Computed values

crystal & symmetry & system & functional & remark & result \\
\hline
additional O atom in a-Ta$_{50}$Si$_{20}$N$_{30}$ & - & in one cell, at the most stable site, with nearby atoms Ta 2.09, Ta 2.11, Ta 2.15, Ta 2.20 Å away, without zero-point energy & PBEsol on rescaled r²SCAN geometries & not checked against measurements; the glass itself settled at a site, which makes this unsure; a site's energy may be too low, if the glass itself settled; a most stable site has a host atom moved to another place, and a lower one may have been missed; a learned potential made the glass & solution energy E$_{s}$ per dissolved atom at the energetically preferred site, from O$_{2}$ gas (spin S = 1) -3.81 eV \\
gaseous Mn(OH)(hfac) & - & name: (hexafluoroacetylacetonato)(hydroxo)manganese & G0W0@ωB97X-D3(BJ)//ωB97X-D3(BJ) & not checked against measurements & vertical ionization energy from occupied level 37 (counted from the HOMO, degenerate levels as one) 29.6 eV; vertical ionization energy from occupied level 38 (counted from the HOMO, degenerate levels as one) 33.2 eV; vertical ionization energy from occupied level 39 (counted from the HOMO, degenerate levels as one) 38.6 eV \\
cubic diamond (C) & - & B$_{\mathrm{C}}$–C$_{\mathrm{i}}$, charge 0, spin 1/2, about Cs symmetry, nucleus: C with 4 C at 1.44 to 1.58 Å, 2.2 Å from the atom with the most spin, mean of 2 alike & r²SCAN on HSE06 geometries & in a test radical the isotropic part was over 25% off the all-electron value & isotropic HFCC for ¹³C 75.9 MHz; axial component b of the carbon-13 hyperfine tensor (A∥ = a + 2b) 6.44 MHz \\
β-phase Si$_{3}$N$_{4}$(0001) with surface group densities of 6.0 nm⁻² (NH$_{2}$) and 6.0 nm⁻² (NH) & - & reaction N-Zr(NEtMe)3* + NH3 → N-Zr(NH2)(NEtMe)2* + HNEtMe (co-reactant's ligand exchange; following N-H* + Zr(NEtMe)4 → N-Zr(NEtMe)3* + HNEtMe; the grafted Zr is bonded to one NH and one NH2 of the surface), 1.50 nm² cell & ωB97M-V//r²SCAN+rVV10 with a CCSD(T) cluster correction & r2SCAN+rVV10 missed its lab check on barriers & surface reaction barrier from the adsorbed reactant, E$_{act}$ 1.05 eV; apparent activation energy (TS relative to the separated reactants) 0.44 eV; reverse reaction barrier relative to the adsorbed product state 0.38 eV \\
amorphous Ga-Zn-O with Ga:Zn = 1:5 & - & O atom (neighbours Ga at 1.79 Å (which has 4 O), Zn at 1.91 Å (4 O), Zn at 1.93 Å (4 O); 2.53 Å from the defect) at interstitial H (charge -1; as H on metal; nearest metals Zn at 1.6 Å, Zn at 1.7 Å, Zn at 2.5 Å, Zn at 3.0 Å and Ga at 3.0 Å) & r²SCAN ΔSCF & not checked against measurements; a learned potential made the glass; usually not the lowest form at this charge; includes a lasting rearrangement of the glass; without the cell's charged background, about 0.2 eV higher per unit of positive charge & XPS chemical shift ΔE$_{b}$ of the O 1s level relative to its mean in the defect-free film -0.56 eV \\
hexagonal GeO$_{2}$ & - & Pt$_{\mathrm{i}}$ & r²SCAN with HSE06 band edges & a lower state may be missing; spin-orbit coupling matters here, and is left out; less sure for a partly filled d or f shell; an unsure finite-size correction; a charge may not be stable; the host's gap may be too narrow & (+2/+1) thermodynamic transition level above the valence band edge 2.87 eV; (+2/+1) thermodynamic transition level below the conduction band edge 2.62 eV \\
H transfer to the surface (SiH$_{3}$CH$_{3}$* → SiH$_{2}$CH$_{3}$* + H*) on the Si-terminated NiSi$_{2}$(111) slab with a preadsorbed Ni layer of 15.6 atoms nm⁻² & - & 1.15 nm² cell & rev-vdW-DF2 & this method missed its lab check on clean surfaces' barriers; it binds differently on the clean surface & ΔΔE_TS (covered − clean, each vs. gas phase) -2.03 eV \\
HCOOH* → CHOH* + O* on Rh(111) with 2.5 nm⁻² of preadsorbed N,N'-dimethylacetamidinate & - & 1.57 nm² cell, Me-amd: N,N'-dimethylacetamidinate & optB88-vdW//rev-vdW-DF2 & the same calculation in rev-vdW-DF2 missed its lab check on clean surfaces' barriers; the barrier may be too high, as the path starts above the reactants' lowest state; any barrier to entering the layer is left out & TS energy vs. gas-phase reactant 0.11 eV \\
(111) crystal plane of beta-phase PbF$_{2}$, as a surface & - & ligand transfer F* + SiHCl(CH3)2 → Cl* + SiHF(CH3)2, which hands Cl to a top Pb atom (originally bonded to 7 F), 1.35 nm² cell & RPBE//r²SCAN+rVV10 & not checked against measurements & pre-reaction adsorption energy, negative for a bound state 0.27 eV \\
GaSe multilayer of 4 layers stacked AbbA-CaaC-AccA-CbbC & - & sites lettered from the bottom, anions in capitals & rev-vdW-DF2 with spin-orbit coupling & not checked against measurements & E$_{VBM}$ relative to the top-surface vacuum level, at k = Γ + 0.11(K − Γ) -5.426 eV; layer-resolved VBM weight (layer 1, numbered bottom to top) 16 %; layer-resolved VBM weight (layer 2, numbered bottom to top) 34 %; layer-resolved VBM weight (layer 3, numbered bottom to top) 34 %; layer-resolved VBM weight (layer 4, numbered bottom to top) 16 %; zone-center conduction-band minimum (CBM) measured from the upper-surface vacuum level -4.409 eV \\
Si$_{0.75}$Ge$_{0.25}$(001) slab with 2×1 reconstruction and H passivation of the remaining surface sites & - & band of the Si-Si stretch of SiH3 bonded to Si (mixed with the motion of the slab's own bonds; 2 modes per cell) at the reacting site after the step Si2H6(g) → SiH3* + SiH3* (at the two atoms of one dimer (bare Si and bare Si)), 2.4 nm² cell & PBEsol & not checked against measurements; the product may have lower forms & IR intensity per cell from the dynamic dipole normal to the surface 0.0 km/mol \\
bare MgO(100) & - & ordered monolayer of the sulfonic acid C18H38O3S (R-SO3H → RSO3* + H*, R = octadecyl, H* on a surface anion), 3.79 molecules per nm², 1 per cell & BEEF-vdW on rev-vdW-DF2 geometries & this kind of calculation missed its lab check; such changes were mostly too negative & ΔWF upon coating (vacuum-level offset, band bending not included) 0.96 eV \\
reaction [Rh(H$_{2}$O)$_{6}$]³⁺ + C$_{2}$H$_{7}$NO ⇌ [Rh(C$_{2}$H$_{7}$NO)(H$_{2}$O)$_{4}$]³⁺ + 2 H$_{2}$O in aqueous solution & - & ligand, in any protonation state: ethanolamine & r²SCAN-D4/SMD//B3LYP-D4 with 12 explicit outer waters & the same calculation in ωB97M-V/SMD missed its lab check; the method's mean absolute error on like measurements is 2.9 log units & log10 K$_{assoc}$ at T = 25 °C 13.9 \\
Si(110) covered with hydrogen except at the reacting site & - & band of the P-H stretch of PH2 bonded to Si (2 modes per cell) at the reacting site after the step PH3(g) → PH2* + H* (at two bonded surface atoms (bare Si and bare Si)), 1.3 nm² cell & r²SCAN+rVV10 & not checked against measurements; the product may have lower forms & IR intensity per cell from the dynamic dipole normal to the surface 0.5 km/mol \\
TS for inward diffusion of O at Al-terminated RuAl(100) & - & the most weakly bound atom of an adsorbed layer of 5.6 O atoms/nm² (4 per cell), with the others left on the surface, between its most stable site on the surface and that up to 2.15 Å deep & rev-vdW-DF2 & the saddle leads to a state with another adatom moved & max. host atom displacement (combined effect of all O in the cell) 0.98 Å; E$_{strain}$ of the host lattice (whole cell, due to all O atoms) 3.84 eV \\
4H-SiC & P63mc & Al on Si's site next to Be on Si's site, 4H polytype, charge 0, spin 1/2, on the hexagonal site of Si and the quasi-cubic site of Si, about Cs symmetry, nucleus: C with 1 Be at 1.80 Å and 3 Si at 1.87 to 1.89 Å, 3.16 Å from the atom with the most spin & DD-PBE0 on HSE06 geometries & the ground state is unsure; may be spin-contaminated & ∫(ρ↑ − ρ↓) dV over the atom's Voronoi cell 0.065 electrons \\
V_As defect in the vicinity of the interface between HfO$_{2}$ and the In-terminated (001) surface of InAs & - & 8.1 Å into the InAs from interface 1, the upper cation-terminated (001) face of InAs against HfO2, at a site bonded to 4 In & r2SCAN & one site in one model; one charge is only metastable; the same calculation in HSE06 missed its lab check & ε(-1/-2) − E$_{VBM}$, InAs 0.92 eV \\
3C-GaP & - & N$_{\mathrm{P}}$–O$_{\mathrm{P}}$, charge +1, atom: Ga with 1 N at 1.96 Å and 2 P at 2.34 Å, 2.0 Å from the defect & r2SCAN & - & ground-state q$_{Bader}$(Ga) 0.98 e; Bader charge difference Δq of Ga (defective minus pristine crystal) 0.18 e \\
non-crystalline In–Ga–Zn oxide with [In]:[Ga]:[Zn] = 2:3:1 & - & O atom (of a hydroxyl; neighbours In at 2.19 Å (which has 6 O), In at 2.20 Å (6 O), In at 2.32 Å (5 O); H at 1.005 Å; 1.01 Å from the defect) at interstitial H (charge +1; as a hydroxyl; nearest metals Ga at 2.6 Å, Zn at 2.6 Å, In at 2.7 Å, In at 2.7 Å and In at 2.7 Å) & HSE06 on r²SCAN geometries & such values missed their lab check; a learned potential made the glass; the structure isn't a minimum in HSE06; includes a lasting rearrangement of the glass & ¹⁷O QCC (C_Q) -4.44 MHz; EFG asymmetry parameter η 0.76 \\
H_i in a-In-Ga-Zn-O (In:Ga:Zn = 3:2:1) & - & 174-atom sample no. 1, Fermi level at the conduction band minimum, against ½H2 & DD-PBE0 & a learned potential made the glass; the activation energy is too high, to judge by measurements & formation energy of the most stable site plus percolation barrier for migration, charge +1 0.48 eV \\
HCN adsorbed on the Ir(111) surface precovered with 3.9 × 10^14 N atoms/cm² & - & 1.03 nm² cell & rev-vdW-DF2 & - & minimum adsorbate–surface N–Ir distance 1.95 Å; r(C–H) within the adsorbate 1.07 Å; r(C–N) within the adsorbate 1.16 Å \\
Ni$_{3}$Si & Pm-3m & Br$_{\mathrm{i}}$, Br takes a site of Si and pushes that atom out, under 1 bar each of HBr and H2, if no compound forms & r2SCAN & not checked against measurements; the small cell strains the interstitial, raising its energy & log10 of the equilibrium concentration of dissolved Br in atoms per host atom at 100 °C -116.6; log10 of the equilibrium concentration of dissolved Br in atoms per host atom at 400 °C -66.5; log10 of the equilibrium concentration of dissolved Br in atoms per host atom at 800 °C -43.1 \\
a Si vacancy near the interface of SiO2 on 4H-SiC(1-100) & - & 3.7 Å into the 4H-SiC from interface 1, at a site bonded to 4 C, Fermi level at the VBM of 4H-SiC, against Si & HISS & one site in one model; not checked against measurements & E^f (q = -1) 9.97 eV; E^f (q = -2) 12.71 eV; E^f (q = -3) 15.98 eV; E^f (q = -4) 19.77 eV \\
InP (F-43m) with Ca on 3.12% of the In sites (6.1×10²⁰ cm⁻³) & - & periodic array of neutral dopants, at the undoped r2SCAN+rVV10 lattice, no spin-orbit coupling & r2SCAN & the same calculation in HSE06 missed its lab check & computed doped-minus-undoped band gap difference using the host-like band edges 0.059 eV \\
amorphous Ga-Zn-O with Ga:Zn = 1:1 & - & Zn atom (bonded to 4 O; 2.46 Å from the defect) at interstitial H (charge +1; as a hydroxyl; nearest metals Zn at 2.5 Å, Ga at 2.5 Å, Ga at 2.5 Å, Ga at 2.6 Å and Zn at 2.8 Å) & r2SCAN & such values missed their lab check; a learned potential made the glass; includes a lasting rearrangement of the glass & ⁶⁷Zn quadrupole coupling constant (C_Q) 20.1 MHz; EFG asymmetry parameter η 0.65 \\
amorphous In-Ga oxide (In:Ga = 1:5) & - & Ga atom (bonded to 4 O; 3.67 Å from the defect) at an O vacancy (charge 0; the missing O was bonded to 1 In and 2 Ga; nearest metals In at 1.4 Å, Ga at 1.5 Å, Ga at 2.5 Å, In at 3.4 Å and Ga at 3.6 Å) & LAK on r²SCAN geometries & such values missed their lab check; a learned potential made the glass & ⁷¹Ga C_Q -17.3 MHz \\
PtMg$_{3}$ & P6$_{3}$cm & r2SCAN structure & PBEsol & - & a-axis ρ₀λ figure of merit in the constant-mean-free-path approximation 14.0 ×10⁻¹⁶ Ω m²; resistivity–mean free path product for transport along c, constant-λ approximation 13.1 ×10⁻¹⁶ Ω m²; ρ×λ figure of merit (constant mean free path, from the isotropic average of the conductivity tensor) 13.7 ×10⁻¹⁶ Ω m² \\
amorphous In-Zn-O with In:Zn = 5:1 & - & O atom (bonded to 3 In; 2.43 Å from the defect) at interstitial H (charge +1; as a hydroxyl; nearest metals Zn at 2.4 Å, In at 2.7 Å, In at 2.8 Å, In at 3.0 Å and In at 3.5 Å) & LAK on r²SCAN geometries & such values missed their lab check; a learned potential made the glass & ¹⁷O QCC (C_Q) 2.15 MHz \\
a single Al adatom on Ru(0001) under 3% of biaxial compression & - & - & PBEsol & the same calculation in r2SCAN+rVV10 missed its lab check on metal adatoms & adatom adsorption energy E$_{ads}$ (gas-phase atom as zero, negative if bound) -4.229 eV \\
zinc-blende ZnSe & F-43m & Si on Zn's site, charge +2, no free-carrier scattering, 1e20 defects/cm³ & HSE06 (partly with r²SCAN force constants) + T-matrix and Boltzmann transport & the same calculation in r2SCAN missed its lab check on dopants that give free carriers; the defect's scattering is probably a little low & phonon thermal conductivity at room temperature with defect-induced force-constant changes but no mass difference 12.9 W/(m K) \\
amorphous HfO$_{2}$ with 6.7 OH/nm² & - & band of the bend of OH bonded to Hf and Mo (mixed with the bend of OH bonded to two Hf; one mode per cell) at the reacting site after the step O-H* + MoO2Cl2 → O-MoO2Cl* + HCl, 1.2 nm² cell & r²SCAN+rVV10 & not checked against measurements; one small patch, and a learned potential made the glass; the product may have lower forms & IR intensity per cell from the dynamic dipole normal to the surface 13 km/mol \\
H$_{3}$PO$_{4}$-mediated Si–O bond scission in the SiO$_{2}$ model cluster SiF$_{3}$-OSiH$_{3}$ in water & - & 1 further explicit water, etchant at 1 mol/L, associative path & r²SCAN-D4/SMD//B3LYP-D4 & this method missed its lab check; in ωB97M-V/SMD it lies below a neighboring minimum, so is no barrier from that side & Gibbs free energy change at 25 °C from the separated reactants to transition state 1 (Si-O bond-forming step) 21.7 kJ mol⁻¹; G$_{rel}$ of the 3rd TS (H transfer, T = 25 °C, zero at separated reactants) 25.7 kJ mol⁻¹ \\